Relaxed structures from a DFT study of interstitial H near the interface of ZrO2/SiO2 on Si(001)

They can include metastable forms and reference structures, such as a clean host or a free molecule. Learned potentials proposed many of the starting structures, and made any amorphous part.

A periodic cell (H5O130Si122Zr33, charge -1), relaxed in r2SCAN:
290
Lattice="10.8885 0 0 0 10.8885 0 1.0815 -0.3679 38.1182" pbc="T T T"
O 2.871 2.721 0.207
Si 4.055 3.842 0.322
O 8.326 8.103 0.258
Si 9.474 9.255 0.294
Si 2.009 7.023 0.415
Si 1.606 1.722 0.453
Si 7.21 6.956 0.534
Si 4.11 9.367 0.454
Si 7.532 1.778 0.574
Si 9.198 3.566 0.637
Si 2.836 0.036 1.649
Si 0.252 8.131 1.579
Si 8.496 0.008 1.745
Si 5.695 2.757 1.677
Si 3.044 5.446 1.76
Si 8.318 5.367 1.834
Si 5.642 8.18 1.783
Si 0.112 2.749 1.892
Si 4.285 1.363 3.007
Si 9.793 6.78 3.034
Si 1.537 9.516 3.036
Si 1.572 4.144 3.108
Si 7.044 9.563 3.08
Si 9.79 1.282 3.231
Si 6.936 4.083 3.192
Si 4.349 6.791 3.169
Si 5.637 0.013 4.421
Si 2.938 2.722 4.411
Si 2.918 8.175 4.427
Si 8.41 8.153 4.405
Si 8.356 2.691 4.481
Si 0.222 5.475 4.478
Si 0.262 10.821 4.531
Si 5.652 5.449 4.569
Si 6.985 1.349 5.824
Si 1.613 1.358 5.826
Si 4.256 4.067 5.841
Si 9.739 4.078 5.816
Si 1.572 6.832 5.824
Si 7.062 6.822 5.841
Si 4.291 9.53 5.804
Si 9.739 9.484 5.835
Si 2.954 0.004 7.201
Si 8.364 -0.018 7.157
Si 0.218 2.713 7.173
Si 5.639 2.717 7.181
Si 8.396 5.436 7.204
Si 2.913 5.457 7.177
Si 0.207 8.145 7.206
Si 5.665 8.175 7.178
Si 9.718 1.347 8.52
Si 1.562 4.101 8.537
Si 7 4.07 8.542
Si 4.295 6.796 8.536
Si 1.57 9.517 8.543
Si 7.028 9.533 8.549
Si 4.313 1.369 8.568
Si 9.744 6.795 8.582
Si 5.692 0.014 9.913
Si 11.056 -0.034 9.877
Si 8.348 2.694 9.898
Si 2.952 2.771 9.887
Si 5.647 5.432 9.908
Si 11.095 5.428 9.932
Si 2.948 8.166 9.901
Si 8.366 8.163 9.926
Si 1.556 1.369 11.128
Si 9.68 4.07 11.249
Si 4.347 9.527 11.243
Si 7.024 1.348 11.335
Si 4.315 4.094 11.323
Si 1.581 6.807 11.265
Si 6.986 6.802 11.274
Si 9.704 9.524 11.317
Si 2.96 0.072 12.457
Si 11.054 2.642 12.493
Si 8.331 5.444 12.631
Si 11.105 8.158 12.631
Si 8.324 -0.051 12.747
Si 5.675 2.718 12.711
Si 2.959 5.504 12.656
Si 5.673 8.174 12.675
Si 1.526 4.031 13.767
Si 1.659 9.594 13.803
Si 4.274 1.301 13.985
Si 9.771 1.312 13.99
Si 9.724 6.801 13.985
Si 7.002 4.11 14.093
Si 4.244 6.919 14.093
Si 6.993 9.47 14.203
Si 2.618 2.505 15.126
Si 10.932 5.172 15.13
Si 0.545 0.168 15.224
Si 8.714 2.953 15.262
Si 3.27 8.77 15.285
Si 5.09 10.392 15.295
Si 5.829 5.764 15.363
Si 8.23 7.837 15.512
O 1.558 1.376 15.647
O 9.84 4.069 15.725
O 7.048 6.754 15.818
H 0.844 5.805 16.2
O 3.041 3.301 16.471
O 8.162 2.184 16.592
O 11.196 10.243 16.627
H 5.372 -0.062 16.693
O 5.046 5.43 16.749
O 2.488 8.659 16.75
O 8.907 8.117 16.982
Si 1.281 9.365 17.613
O 6.462 3.618 17.882
Si 2.557 3.373 18.021
O 10.008 5.926 17.988
Si 7.824 2.759 18.077
O 1.038 3.986 18.101
Si 5.271 4.678 18.161
Si 9.771 7.513 18.237
O 11.218 8.238 18.269
O 9.199 3.502 18.549
O 2.618 1.901 18.651
O 3.798 4.208 18.679
Si 10.48 4.524 18.684
O 1.959 10.264 18.767
O 7.364 1.594 19.065
O 5.886 5.624 19.313
Si 2.041 0.757 19.632
O 8.979 7.748 19.649
O 11.422 1.234 20.002
O 6.567 10.158 20.029
O 10.718 4.808 20.24
Si 7.472 0.601 20.331
O 9.066 0.279 20.44
Si 6.33 5.272 20.837
O 2.924 0.594 20.962
Si 10.304 1.039 21.134
O 7.784 4.631 21.079
Si 9.191 8.045 21.245
Zr 5.921 8.897 21.4
O 5.259 4.22 21.483
O 6.31 6.744 21.526
O 10.394 8.998 21.53
O 7.061 1.236 21.743
O 3.226 5.8 21.718
Zr 9.679 4.477 21.85
O 9.939 2.445 21.9
O 4.064 8.289 21.893
O 7.847 8.646 22.041
O 9.328 6.652 22.125
O 2.855 3.184 22.238
O 1.489 7.696 22.24
Si 3.88 4.422 22.275
Si 2.972 7.222 22.433
O 10.874 0.297 22.459
O 5.248 10.403 22.661
Zr 3.211 1.088 22.896
O 11.248 4.759 23.174
Zr 11.528 9.274 23.18
Zr 7.542 6.701 23.357
O 2.526 10 23.409
Zr 6.517 0.924 23.66
O 4.908 2.076 23.681
O 1.567 1.805 23.793
O 3.818 4.684 23.916
O 8.804 4.888 23.941
O 6.413 5.115 23.897
Zr 10.397 1.544 24.126
O 8.373 2.035 24.115
O 3.298 7.259 24.102
O 5.833 7.696 24.072
Zr 1.847 3.822 24.227
Zr 4.381 9.267 24.244
Zr 10.38 6.042 24.728
O 11.384 7.882 24.737
O 8.667 7.483 24.828
O 10.648 10.614 24.893
O 6.238 10.165 24.959
Zr 7.468 3.677 25.089
Zr 4.979 6.026 25.094
O 3.758 0.394 25.204
O 10.997 3.092 25.38
O 1.356 5.508 25.419
O 6.535 1.719 25.699
O 2.713 3.051 25.998
O 5.569 4.13 25.985
Zr 2.044 7.321 26.054
O 3.7 8.75 26.122
Zr 4.588 2.308 26.174
O 6.642 6.312 26.444
O 9.75 6.004 26.603
O 8.565 9.762 26.594
O 3.679 6.119 26.693
Zr 6.751 -0.259 26.872
Zr 8.28 7.598 26.873
O 1.472 0.784 26.998
O 7.978 3.745 26.994
O 1.314 9.093 27.032
Zr 10.48 10.349 26.969
Zr 3.029 10.464 27.009
O 9.939 1.428 27.176
Zr 0.979 2.735 27.282
O 4.787 0.666 27.543
O 6.465 8.798 27.74
Zr 6.463 4.876 27.97
O 1.364 6.598 27.957
O 9.954 8.03 28.072
O 5.067 3.198 28.19
O 7.362 1.044 28.329
O 10.411 3.932 28.295
Zr 8.898 2.5 28.515
O 2.299 3.832 28.481
O 8.071 6.125 28.596
Zr 3.13 5.741 28.706
Zr 10.064 5.921 28.753
O 5.182 6.265 29.003
O 2.808 9.832 29.015
Zr 0.966 8.478 29.131
O 10.693 10.312 29.061
Zr 5.703 1.701 29.419
O 0.941 1.896 29.517
H 2.829 7.512 29.529
O 7.277 3.435 29.565
Zr 5.726 8.239 29.563
O 5.45 10.462 29.907
O 3.773 1.507 30.09
O 11.024 6.999 30.277
O 9.28 1.858 30.424
Zr 2.402 2.978 30.371
O 2.943 5.07 30.587
O 7.344 8.116 30.57
Zr 10.934 0.498 30.749
Zr 3.592 10.359 30.727
O 9.568 4.621 30.939
O 1.063 9.368 31.07
O 4.482 8.507 31.173
O 5.867 2.498 31.457
Zr 7.949 3.263 31.556
O 1.983 0.886 31.822
O 1.082 3.679 31.863
Si 7.709 8.398 32.12
Si 10.605 4.501 32.153
O 3.529 3.367 32.31
O 7.097 4.95 32.284
Zr 11.188 7.906 32.307
O 9.186 7.882 32.393
O 9.909 0.049 32.454
O 2.439 7.214 32.49
O 7.469 9.959 32.461
Si 4.861 2.587 32.729
Zr 2.542 5.177 32.675
O 7.87 1.712 32.81
O 11.251 5.832 32.795
O 6.547 7.596 33.011
O 3.187 9.843 32.971
Si 8.432 0.234 33.085
O 4.29 1.111 33.134
Si 2.763 0.493 33.211
O 4.76 5.941 33.208
Zr 4.088 7.977 33.208
O 9.817 3.609 33.303
Si 6.404 5.943 33.318
O 5.477 3.302 34.071
O 11.207 8.707 34.153
O 1.931 0.808 34.529
O 8.271 0.055 34.718
O 2.424 5.19 34.654
O 7.208 5.807 34.737
Si 10.015 3.444 34.944
O 3.418 7.605 35.085
O 11.535 2.901 35.329
O 8.827 2.494 35.469
O 9.656 4.902 35.54
O 9.26 7.457 35.475
O 3.517 2.535 35.575
Si 5.145 2.786 35.587
Si 10.76 8.126 35.575
Si 7.846 1.227 35.743
Si 1.979 1.966 35.663
Si 8.499 6.044 35.696
Si 2.436 6.441 35.672
O 6.232 1.561 35.75
O 11.82 6.973 35.982
O 5.465 3.788 36.845
O 10.804 9.214 36.824
O 1.883 1.26 37.128
O 2.857 5.855 37.141
O 8.198 0.752 37.248
O 7.868 5.985 37.2
H 10.784 3.639 37.442
H 5.84 9.57 37.363
O 4.11 7.86 38.109

A periodic cell (H5O130Si122Zr33, charge +1), relaxed in r2SCAN:
290
Lattice="10.8885 0 0 0 10.8885 0 1.0815 -0.3679 38.1182" pbc="T T T"
O 2.86 2.73 0.126
O 8.324 8.11 0.2
Si 4.029 3.865 0.291
Si 9.453 9.278 0.312
Si 1.604 1.733 0.436
Si 1.987 7.042 0.432
Si 4.092 9.371 0.431
Si 7.21 6.966 0.517
Si 7.505 1.818 0.581
Si 9.186 3.585 0.618
Si 2.831 0.049 1.629
Si 0.234 8.156 1.585
Si 8.466 0.032 1.734
Si 5.67 2.794 1.667
Si 8.315 5.386 1.821
Si 3.029 5.456 1.75
Si 5.633 8.191 1.753
Si 0.107 2.766 1.863
Si 4.273 1.382 2.991
Si 9.782 6.796 3.031
Si 1.533 9.539 3.026
Si 1.559 4.154 3.096
Si 4.346 6.805 3.149
Si 7.026 9.574 3.065
Si 9.782 1.301 3.208
Si 6.926 4.108 3.179
Si 5.628 0.031 4.403
Si 2.929 2.737 4.398
Si 2.916 8.192 4.408
Si 8.399 8.172 4.393
Si 0.254 -0.044 4.514
Si 8.35 2.71 4.46
Si 0.217 5.491 4.467
Si 5.648 5.471 4.558
Si 1.607 1.375 5.813
Si 6.984 1.364 5.802
Si 4.253 4.082 5.823
Si 9.734 4.093 5.799
Si 1.572 6.848 5.806
Si 7.058 6.84 5.831
Si 4.286 9.546 5.787
Si 9.735 9.502 5.817
Si 8.364 0 7.138
Si 2.952 0.019 7.184
Si 0.216 2.731 7.157
Si 5.64 2.731 7.161
Si 2.914 5.473 7.158
Si 8.395 5.453 7.188
Si 0.208 8.162 7.186
Si 5.663 8.195 7.163
Si 4.318 1.38 8.548
Si 9.719 1.363 8.502
Si 1.565 4.118 8.517
Si 7.002 4.084 8.523
Si 4.297 6.811 8.518
Si 1.572 9.53 8.525
Si 7.031 9.549 8.53
Si 9.748 6.811 8.563
Si 5.698 0.027 9.896
Si 11.059 -0.019 9.857
Si 8.351 2.71 9.878
Si 2.959 2.786 9.863
Si 5.652 5.448 9.889
Si 11.103 5.446 9.912
Si 2.954 8.181 9.884
Si 8.372 8.18 9.905
Si 1.567 1.382 11.101
Si 9.689 4.087 11.223
Si 1.589 6.822 11.248
Si 4.358 9.536 11.226
Si 7.032 1.361 11.316
Si 4.322 4.106 11.301
Si 6.995 6.817 11.252
Si 9.71 9.539 11.297
Si 2.973 0.088 12.429
Si 11.066 2.658 12.462
Si 2.97 5.515 12.635
Si 8.347 5.465 12.606
Si 11.114 8.177 12.61
Si 8.335 -0.035 12.728
Si 5.684 2.731 12.688
Si 5.686 8.182 12.663
Si 1.534 4.041 13.742
Si 1.676 9.609 13.776
Si 4.286 1.311 13.961
Si 9.793 1.328 13.961
Si 9.739 6.819 13.967
Si 7.023 4.121 14.06
Si 4.263 6.913 14.08
Si 7.006 9.485 14.188
Si 2.631 2.516 15.094
Si 10.946 5.186 15.106
Si 0.568 0.188 15.194
Si 8.74 2.974 15.223
Si 3.287 8.768 15.247
Si 5.863 5.763 15.345
Si 5.097 10.4 15.274
Si 8.244 7.851 15.494
O 1.576 1.393 15.655
O 9.855 4.089 15.728
O 7.066 6.768 15.811
H 0.849 5.814 16.188
O 3.071 3.336 16.432
O 8.186 2.201 16.558
O 11.204 10.246 16.596
H 5.367 -0.056 16.677
O 2.494 8.636 16.715
O 5.134 5.394 16.761
O 8.911 8.109 16.989
Si 1.291 9.354 17.554
Si 2.599 3.387 17.974
O 6.479 3.534 17.976
O 10.035 5.925 18.026
Si 7.878 2.724 18.053
O 1.076 3.983 18.103
Si 5.317 4.642 18.164
Si 9.792 7.517 18.221
O 11.232 8.251 18.266
O 2.679 1.902 18.59
O 9.234 3.489 18.555
O 3.828 4.21 18.676
Si 10.514 4.507 18.661
O 1.978 10.252 18.717
O 7.517 1.504 19.027
O 5.935 5.573 19.346
Si 2.074 0.756 19.529
O 9.022 7.751 19.668
O 0.575 1.266 19.927
O 6.679 10.103 20.04
O 10.752 4.756 20.243
Si 7.564 0.564 20.317
O 9.146 0.242 20.559
O 2.953 0.573 20.879
Si 6.37 5.183 20.854
Si 10.431 1.023 21.117
O 7.83 4.559 21.148
Si 9.212 8.004 21.258
Zr 5.979 8.8 21.328
O 5.291 4.13 21.497
O 6.343 6.647 21.574
O 10.371 8.985 21.639
O 7.08 1.237 21.703
Zr 9.743 4.465 21.844
O 3.264 5.735 21.757
O 10.054 2.402 21.957
O 4.132 8.223 21.986
O 9.363 6.602 22.126
O 7.854 8.566 22.069
O 2.841 3.127 22.209
O 1.538 7.651 22.247
Si 3.898 4.332 22.257
O 11.154 0.308 22.395
Si 3.012 7.157 22.463
O 5.374 10.283 22.63
Zr 3.144 1.019 22.791
O 11.313 4.78 23.224
Zr 0.692 9.22 23.19
Zr 7.593 6.614 23.366
O 2.593 9.947 23.373
Zr 6.59 0.85 23.591
O 4.885 1.935 23.665
O 1.659 1.811 23.903
O 3.873 4.541 23.927
O 6.47 4.989 23.911
Zr 10.461 1.546 24.036
O 8.866 4.858 23.997
O 8.432 1.981 24.099
O 3.341 7.167 24.134
O 5.894 7.597 24.129
Zr 4.447 9.18 24.202
Zr 1.866 3.832 24.266
Zr 10.423 6.011 24.812
O 8.732 7.446 24.846
O 11.459 7.831 24.773
O 10.642 10.608 24.822
O 6.244 10.13 24.962
Zr 7.536 3.609 25.126
Zr 5.049 5.917 25.069
O 3.728 0.308 25.205
O 11.002 3.082 25.38
O 6.58 1.664 25.637
O 1.386 5.47 25.566
Zr 4.537 2.19 25.816
O 2.725 3.079 26.12
O 5.605 4.001 26.061
Zr 2.13 7.321 26.107
O 3.73 8.739 26.13
O 6.722 6.244 26.417
O 3.773 6.015 26.637
O 8.607 9.764 26.605
O 9.77 5.96 26.688
Zr 6.806 -0.25 26.846
Zr 8.306 7.573 26.854
Zr 10.525 10.406 26.894
O 1.485 0.786 27.017
O 8.018 3.721 27.038
O 1.291 9.125 26.992
Zr 3.047 10.449 27.024
O 9.945 1.454 27.152
Zr 0.942 2.736 27.27
O 4.725 0.88 27.487
O 6.509 8.797 27.677
Zr 6.519 4.89 28.001
O 1.845 6.813 28.141
O 9.991 7.922 28.104
O 7.269 1.102 28.333
O 10.406 3.902 28.347
Zr 8.895 2.465 28.541
Zr 3.382 5.449 28.546
O 4.882 3.646 28.593
O 2.198 3.812 28.715
O 8.025 6.182 28.67
Zr 9.966 5.871 28.879
O 5.232 6.362 28.934
O 2.807 9.594 28.996
O 10.567 10.277 29.024
Zr 0.843 8.49 29.121
Zr 5.608 1.864 29.342
O 0.838 1.764 29.503
O 7.296 3.454 29.549
Zr 5.823 8.279 29.529
O 5.419 10.385 29.826
O 3.733 1.397 30.052
O 11.037 6.969 30.283
Zr 2.265 2.725 30.417
O 9.235 1.853 30.46
O 3.09 5.851 30.583
O 7.408 8.182 30.581
Zr 3.615 10.241 30.671
Zr 10.805 0.403 30.766
H 3.513 6.719 30.752
O 9.53 4.69 30.911
O 4.393 8.338 31.06
O 0.986 9.379 31.052
O 5.852 2.492 31.405
Zr 7.922 3.261 31.573
O 1.119 3.899 31.704
O 1.846 0.937 31.821
O 3.569 3.554 32.034
Si 10.585 4.587 32.118
Si 7.681 8.427 32.154
O 7.037 4.955 32.255
O 9.149 7.902 32.446
Zr 11.143 7.956 32.387
O 9.805 -0.006 32.459
O 7.366 9.974 32.503
Si 4.811 2.706 32.642
O 2.395 7.329 32.631
Zr 2.53 5.286 32.688
O 7.823 1.726 32.817
O 11.208 5.892 32.828
O 3.257 9.916 32.863
O 6.494 7.61 32.989
Si 8.345 0.238 33.124
O 4.163 1.276 33.051
Si 2.716 0.534 33.166
O 9.854 3.598 33.216
O 4.717 5.992 33.197
Si 6.371 5.951 33.311
Zr 4.103 8.032 33.302
O 5.377 3.402 34.003
O 11.169 8.804 34.169
O 1.916 0.765 34.513
O 2.429 5.25 34.626
O 8.213 0.071 34.74
O 7.201 5.833 34.703
Si 10.013 3.451 34.893
O 3.45 7.634 35.118
O 11.53 2.894 35.247
O 8.809 2.517 35.385
O 9.657 4.928 35.432
O 9.252 7.482 35.439
O 3.468 2.563 35.495
Si 5.091 2.846 35.541
O 6.195 1.633 35.64
Si 1.956 1.948 35.644
Si 10.73 8.184 35.594
Si 7.8 1.284 35.735
Si 8.501 6.062 35.673
Si 2.425 6.476 35.698
O 11.813 7.025 35.914
O 5.416 3.834 36.794
O 10.793 9.254 36.83
O 1.87 1.256 37.098
O 2.815 5.87 37.142
O 8.129 0.84 37.236
O 7.888 5.974 37.168
H 5.808 9.564 37.323
H 10.732 3.639 37.397
O 4.087 7.864 38.078

A periodic cell (H5O130Si122Zr33, charge +1), relaxed in HSE06:
290
Lattice="10.8885 0 0 0 10.8885 0 1.0815 -0.3679 38.1182" pbc="T T T"
O 2.84 2.722 0.15
O 8.317 8.102 0.216
Si 4.016 3.846 0.297
Si 9.444 9.269 0.307
Si 1.59 1.72 0.447
Si 1.994 7.067 0.44
Si 7.19 6.974 0.529
Si 4.095 9.393 0.463
Si 7.482 1.798 0.604
Si 9.158 3.568 0.648
Si 0.227 8.158 1.591
Si 8.461 0.019 1.744
Si 2.82 0.055 1.657
Si 5.653 2.787 1.684
Si 3.022 5.456 1.745
Si 8.295 5.385 1.828
Si 5.625 8.195 1.778
Si 0.093 2.758 1.874
Si 4.26 1.384 3.013
Si 9.771 6.794 3.031
Si 1.52 9.538 3.039
Si 1.549 4.154 3.094
Si 7.022 9.572 3.082
Si 9.772 1.292 3.216
Si 6.911 4.107 3.187
Si 4.335 6.797 3.157
Si 5.62 0.03 4.413
Si 2.917 2.743 4.407
Si 2.905 8.188 4.412
Si 8.394 8.167 4.401
Si 8.339 2.707 4.46
Si 0.206 5.489 4.465
Si 0.244 10.842 4.526
Si 5.636 5.468 4.568
Si 1.597 1.376 5.818
Si 6.975 1.365 5.807
Si 4.241 4.082 5.832
Si 9.724 4.091 5.798
Si 1.561 6.845 5.807
Si 7.05 6.838 5.835
Si 4.277 9.543 5.789
Si 9.726 9.499 5.825
Si 8.355 0.001 7.139
Si 2.944 0.02 7.184
Si 0.205 2.732 7.157
Si 5.63 2.731 7.164
Si 2.903 5.475 7.161
Si 8.388 5.45 7.188
Si 5.654 8.194 7.164
Si 11.089 8.16 7.188
Si 4.309 1.379 8.549
Si 9.71 1.364 8.501
Si 1.555 4.118 8.516
Si 6.994 4.084 8.522
Si 4.288 6.812 8.517
Si 1.565 9.53 8.523
Si 7.022 9.55 8.529
Si 9.74 6.809 8.562
Si 5.69 0.027 9.894
Si 11.051 -0.018 9.85
Si 8.343 2.711 9.876
Si 2.95 2.788 9.858
Si 5.644 5.449 9.883
Si 11.096 5.447 9.91
Si 2.947 8.184 9.882
Si 8.364 8.18 9.9
Si 1.558 1.382 11.093
Si 9.681 4.088 11.219
Si 1.583 6.825 11.243
Si 6.985 6.819 11.243
Si 4.353 9.536 11.225
Si 7.024 1.361 11.312
Si 4.313 4.108 11.294
Si 9.703 9.541 11.288
Si 2.966 0.092 12.421
Si 11.058 2.658 12.453
Si 2.966 5.52 12.628
Si 8.338 5.469 12.594
Si 11.107 8.18 12.6
Si 8.328 -0.036 12.719
Si 5.674 2.734 12.678
Si 5.681 8.18 12.658
Si 1.528 4.045 13.727
Si 1.671 9.612 13.764
Si 4.277 1.316 13.95
Si 9.784 1.328 13.951
Si 7.015 4.126 14.044
Si 9.729 6.823 13.955
Si 4.259 6.915 14.078
Si 7.005 9.482 14.177
Si 2.623 2.523 15.084
Si 10.932 5.184 15.084
Si 0.565 0.193 15.179
Si 8.726 2.976 15.208
Si 3.285 8.775 15.231
Si 5.864 5.766 15.342
Si 5.095 10.401 15.25
Si 8.243 7.853 15.493
O 1.567 1.4 15.629
O 9.838 4.091 15.696
O 7.064 6.773 15.796
H 0.824 5.805 16.177
O 3.05 3.341 16.427
O 8.173 2.215 16.549
O 11.211 10.258 16.584
H 5.366 -0.061 16.654
O 2.5 8.658 16.704
O 5.158 5.387 16.764
O 8.909 8.101 16.991
Si 1.297 9.371 17.542
Si 7.883 2.725 18.049
Si 2.595 3.401 17.971
O 6.482 3.529 18
O 10.048 5.94 18.046
O 1.08 4.008 18.118
Si 5.327 4.643 18.171
Si 9.801 7.53 18.225
O 11.236 8.269 18.25
O 9.237 3.5 18.535
O 2.661 1.92 18.591
O 3.833 4.213 18.664
Si 10.514 4.516 18.671
O 1.978 10.268 18.709
O 7.539 1.5 19.023
O 5.941 5.569 19.358
Si 2.065 0.769 19.525
O 9.05 7.771 19.681
O 0.565 1.261 19.933
O 6.681 10.105 20.05
Si 7.561 0.568 20.32
O 10.726 4.741 20.257
O 9.14 0.247 20.576
O 2.942 0.603 20.877
Si 6.38 5.194 20.868
Si 10.425 1.029 21.125
O 7.831 4.568 21.176
Si 9.219 8.002 21.276
Zr 5.998 8.801 21.337
O 5.294 4.155 21.516
O 6.352 6.655 21.589
O 7.071 1.244 21.7
O 10.37 8.971 21.695
O 3.271 5.772 21.767
Zr 9.74 4.475 21.865
O 10.06 2.41 21.965
O 4.161 8.245 22.006
O 9.353 6.598 22.139
O 7.86 8.557 22.08
O 2.848 3.171 22.229
Si 3.904 4.373 22.27
O 1.567 7.698 22.258
O 11.132 0.305 22.401
Si 3.034 7.191 22.479
O 5.434 10.258 22.651
Zr 3.12 1.046 22.78
O 11.296 4.81 23.237
Zr 0.713 9.241 23.206
Zr 7.598 6.628 23.387
O 2.616 9.98 23.371
Zr 6.589 0.864 23.583
O 4.865 1.909 23.651
O 1.631 1.838 23.844
O 3.88 4.583 23.93
O 6.488 5.01 23.95
Zr 10.455 1.559 24.025
O 8.869 4.875 24.026
O 8.431 1.995 24.097
O 3.356 7.202 24.148
Zr 1.868 3.848 24.248
O 5.904 7.599 24.159
Zr 4.463 9.204 24.218
Zr 10.428 6.028 24.825
O 11.465 7.845 24.778
O 10.649 10.637 24.831
O 8.722 7.429 24.886
O 6.254 10.158 24.98
Zr 7.533 3.611 25.142
Zr 5.067 5.925 25.086
O 3.733 0.305 25.229
O 11.009 3.085 25.353
O 6.576 1.69 25.604
O 1.382 5.492 25.562
Zr 4.537 2.185 25.794
O 2.724 3.049 26.015
O 5.61 4.009 26.079
Zr 2.143 7.337 26.107
O 3.718 8.759 26.138
O 6.704 6.281 26.484
O 3.758 5.999 26.613
O 9.79 6.004 26.719
O 8.636 9.733 26.657
Zr 6.846 -0.242 26.845
Zr 8.322 7.557 26.897
Zr 10.549 10.443 26.898
O 1.494 0.794 27.013
O 8.01 3.741 27.047
O 1.289 9.133 27.011
Zr 3.056 10.467 27.044
O 9.948 1.47 27.155
Zr 0.944 2.734 27.233
O 4.713 0.93 27.479
O 6.47 8.868 27.709
Zr 6.54 4.893 28.029
O 1.959 6.885 28.157
O 9.994 7.884 28.219
O 7.262 1.137 28.299
O 10.401 3.911 28.332
Zr 8.896 2.467 28.549
O 2.242 3.762 28.497
Zr 3.433 5.448 28.51
O 4.898 3.732 28.648
O 8.038 6.161 28.699
Zr 9.97 5.843 28.899
O 5.189 6.405 28.994
O 2.807 9.683 29.038
O 10.629 10.311 28.998
Zr 0.86 8.498 29.115
Zr 5.596 1.861 29.349
O 0.848 1.856 29.546
Zr 5.752 8.35 29.544
O 7.312 3.448 29.558
O 5.4 10.536 29.837
O 3.695 1.529 30.031
O 11.218 6.838 30.248
O 9.226 1.822 30.437
Zr 2.267 2.925 30.352
H 1.744 5.911 30.366
O 2.575 5.373 30.482
O 7.363 8.238 30.534
Zr 3.604 10.382 30.697
Zr 10.845 0.432 30.756
O 9.595 4.607 30.956
O 0.888 9.324 31.042
O 4.436 8.515 31.097
O 5.874 2.45 31.407
Zr 7.935 3.228 31.583
O 1.89 0.856 31.765
O 1.113 3.684 31.926
O 3.628 3.567 32.023
Si 7.709 8.405 32.103
Si 10.612 4.484 32.199
O 7.05 4.909 32.267
O 9.181 7.841 32.311
Zr 11.164 7.888 32.375
O 9.863 0.051 32.463
O 2.43 7.228 32.505
O 7.457 9.938 32.52
Si 4.82 2.661 32.631
O 7.84 1.703 32.815
Zr 2.564 5.209 32.759
O 11.255 5.825 32.816
O 6.53 7.573 32.93
O 3.205 9.885 32.891
O 4.141 1.233 33.003
Si 8.402 0.232 33.131
Si 2.684 0.507 33.163
O 4.734 5.972 33.177
Zr 4.086 8.005 33.196
O 9.794 3.595 33.305
Si 6.389 5.933 33.295
O 5.368 3.334 34.008
O 11.148 8.738 34.141
O 1.873 0.791 34.489
O 8.251 0.07 34.748
O 2.436 5.232 34.67
O 7.197 5.831 34.7
Si 9.984 3.438 34.968
O 3.425 7.638 35.033
O 11.507 2.887 35.307
O 9.246 7.46 35.435
O 3.46 2.521 35.501
O 8.785 2.503 35.455
Si 5.084 2.792 35.547
O 9.626 4.911 35.51
O 6.186 1.58 35.65
Si 10.723 8.157 35.588
Si 1.938 1.933 35.657
Si 8.475 6.057 35.694
Si 2.44 6.502 35.691
Si 7.794 1.25 35.76
O 11.818 7.018 35.915
O 5.412 3.781 36.797
O 10.779 9.23 36.821
O 1.873 1.224 37.104
O 2.846 5.923 37.138
O 7.841 6.008 37.179
O 8.104 0.807 37.265
H 10.705 3.616 37.428
H 5.818 9.591 37.364
O 4.087 7.897 38.105
